Simulation summary

formula & symmetry & functional & density of states within about 0.2 eV of the Fermi level [states/eV per atom] \\
\hline
Hf$_2$TiC$_3$ & P$\bar{3}$m1 & GGA-PBEsol & 0.149 \\